optB88-vdW gives tetragonal AgCaBr4 (I4/mcm) a density of electronic states g(E) within roughly 0.4 eV on either side of the Fermi level of 0.425 states/eV per atom.

RPA@r2SCAN predicts that hexagonal PdTe (P63mc) has a formation energy per atom of -0.1 eV atom⁻¹. When PdTe (P63/mmc) is measured, the formation enthalpy is -39 kJ/mol (298 K).